Simulation summary

orthorhombic Ca$_2$MgTe$_2$S (space group Immm)
functional: DD-PBE0
theoretical energy gap: 2.93 eV

orthorhombic ordered ZnS$_{0.4}$Te$_{0.6}$ (space group Imm2)
functional: r²SCAN
reciprocal of the direction-averaged inverse hole effective mass: 0.373 m₀
highest phonon frequency at q = 0 for the cell used in the calculation: 299.1 cm⁻¹

rhombohedral FeAuF$_6$ (iron gold fluoride) (space group R$\bar{3}$), ε$_{biax}$ = +1.6% in the (10$\bar{1}$0) plane, all other strains zero
functional: GGA-PBEsol
remark: without LO-TO splitting
ω$_{max}$(Γ): 505 cm⁻¹

monoclinic HfW$_2$NbSi$_4$ (hafnium tungsten niobium silicide) (space group Pm)
functional: r2SCAN+SOC
V/N: 15.1 Å³ per atom

tetragonal ordered AlAs$_{0.5}$Sb$_{0.5}$ (space group P$\bar{4}$m2), -1.5% uniaxial deformation along [110], cell otherwise fixed
functional: DD-PBE0
theoretical E$_g$^dir: 1.120 eV

Zr2WN3 (space group P-3m1)
functional: mTASK
theoretical energy gap: 0.00 eV

fergusonite LaNbO$_4$ (space group C2/c)
functional: r²SCAN
shortest bond length from Nb to its first coordination sphere: 1.851 Å
longest center-to-vertex distance in the Nb coordination polyhedron: 1.908 Å

orthorhombic Ca$_2$MgAsSb (space group Cmc2$_1$), at p = 6 GPa
functional: r²SCAN
V/N: 24.9 Å³ per atom